Calculated properties

| formula | space group | measured | functional | remark | magnetization M [μB per atom] |
|---|---|---|---|---|---|
| GaAl3O6 | P-1 | - | r2SCAN | - | 0.00 |
| Zn2Fe(PO4)2 | P-3 | - | r2SCAN+U | the magnetic order is undecided | 0.31 |
| Ag8Ga8Te7SeS8 | P1 | - | HSEsol | - | 0.00 |
| Bi2O2S | Pnnm | - | HSE06 | - | 0.00 |
| ordered Ba0.5Ca0.5Ag | Pmma | - | r2SCAN | - | 0.00 |
| HfSn2F8 | C2/m | - | r2SCAN+rVV10 | - | 0.00 |
| SrZrO3 | Cmcm | - | r2SCAN+rVV10 | - | 0.00 |
| Y2FeAl3 | R-3m | - | r2SCAN | - | 0.44 |
| ThNbGe | I4/mmm | - | r2SCAN | - | 0.00 |
| Ba7HgAl16O32 | P1 | - | r2SCAN0 | - | 0.00 |
| Sc2AsSe | I41/amd | - | r2SCAN | - | 0.00 |
| Zn3FeSn4P16O48 | P2 | - | r2SCAN | the magnetic order is undecided | 0.06 |
| Ag8GaAl7Te16 | I-4 | - | HSEsol | - | 0.00 |
| ordered CuTe0.5Se1.5 | Cc | - | HSE06+D3 | - | 0.00 |
| Ag2HfF6 | P-62m | - | r2SCAN | - | 0.00 |
| La2Ni15Cu2 | R-3m | - | r2SCAN | - | 0.36 |
| Cs2CaH4 | I4/mmm | - | r2SCAN | - | 0.00 |
| ReAl6 | Cmcm | - | r2SCAN | - | 0.00 |
| CuNb3O8 | C2/m | - | r2SCAN+rVV10 | - | 0.00 |
| Zr6C5 | C2/m | - | r2SCAN | - | 0.00 |
| FeCd3Zn4Sn8Sb16 | I-4 | - | r2SCAN+rVV10 | - | 0.00 |
| Ca2Ge7O16 | P-4b2 | - | PBE0 | - | 0.00 |
| In31TcTe16Se32 | Cm | - | r2SCAN+rVV10 | the magnetic order is undecided | 0.05 |
| Tl2Mn2O7 | Fd-3m | saturation moment per atom 0.498 μB (pyrochlore) | HSE06 | - | 0.55 |